{"formula": "decomposition of adsorbed Al(CH₃CH(CH₂)CH₃)Cl₂ to surface-bound Al(CH₃CH(CH₂)CH₃)Cl and one Cl adatom on the Al-terminated (100) surface of RuAl", "xc": "RPBE//rev-vdW-DF2", "remark": "this method puts whole depositions too far uphill", "reaction energy (each species adsorbed separately) [eV]": 0.31}
{"formula": "amorphous In-Zn-O with In:Zn = 5:1", "case": "O atom (bonded to 3 In and 1 Zn; 3.22 Å from the defect) at an O vacancy (charge +2; the missing O was bonded to 3 In and 1 Zn; nearest metals Zn at 2.5 Å, In at 2.6 Å, In at 2.7 Å, In at 2.7 Å and In at 3.0 Å)", "xc": "LAK on r2SCAN geometries", "remark": "such values missed their lab check; a learned potential made the glass; the sign means little, as η is near 1", "quadrupole coupling C_Q of ¹⁷O [MHz]": -2.80}
{"formula": "inner-sphere complexation of [VO(H₂O)₅]²⁺ with F⁻ in water to give [VOF(H₂O)₄]⁺ and H₂O", "xc": "PBE0-D3(BJ)/SMD//B3LYP-D4 with 12 explicit outer waters", "remark": "the same calculation in ωB97M-V/SMD missed its lab check; the method's mean absolute error on like measurements is 2.2 log units; a structure keeps a stray imaginary mode", "log10 of the binding constant at 25 °C": 5.2}
{"formula": "orthorhombic molybdenum mononitride", "sg": "Pnma", "case": "point defect Ruᵢ", "xc": "DFT-r2SCAN", "remark": "not checked against measurements; the perfect host can distort, which makes this less sure", "solution energy (against bulk Ru) [eV]": 7.36}
{"formula": "bare Mo(110)", "case": "reaction Hf(NMe2)4 → Hf(NMe2)3* + NMe2* (Hf(NMe2)4 = tetrakis(dimethylamido)hafnium) at a full inhibitor layer of acetic acid (bound by AcOH → C2H3O* + O* + ½ H2; 3.9 per nm²), 1.54 nm² cell", "xc": "r2SCAN+rVV10", "remark": "an unconfirmed saddle", "Bader charge of the reacting Mo atom at the transition state [e]": 0.74, "Bader charge of the reacting Hf atom at the transition state [e]": 2.49, "Bader charge of the reacting N atom at the transition state [e]": -1.20}
{"formula": "ionizing collision of an electron with a free CuClBr molecule producing CuBr + Cl⁺ + 2e", "xc": "r2SCAN-D4//ωB97X-D3(BJ)", "remark": "not checked against measurements; the double hybrid and the other functionals disagree", "thermochemical threshold energy at 0 K [eV]": 16.25}
{"formula": "TiAl3-type TaPd₃", "case": "r2SCAN structure", "xc": "DFT-HSE06", "product ρλ of resistivity and mean free path (constant mean free path, along a) [×10⁻¹⁶ Ω m²]": 13.6, "product ρλ of resistivity and mean free path (constant mean free path, along c) [×10⁻¹⁶ Ω m²]": 19.1, "product ρλ of resistivity and mean free path (constant mean free path, from the conductivity's mean over directions) [×10⁻¹⁶ Ω m²]": 15.0}
{"formula": "a-Al₂O₃ with a surface OH coverage of 7.2 per nm²", "case": "reaction [C2H5S]* + MoO2Cl2 → Cl* + [C2H5S]MoO2Cl at a full inhibitor layer of ethanethiol (bound by EtSH + OH* → C2H5S* + H2O; 4.5 per nm²), 1.11 nm² cell", "xc": "r2SCAN+rVV10", "remark": "not checked against measurements; one patch of a glass that a learned potential made; the slab has a lower form", "transition-state energy (relative to the separated reactants) [eV]": -0.47, "activation barrier (from the adsorbed state) [eV]": 0.53, "reaction energy (from the separated reactants to the adsorbed products) [eV]": -1.13, "reaction energy (from the separated reactants to the separated products) [eV]": -0.24}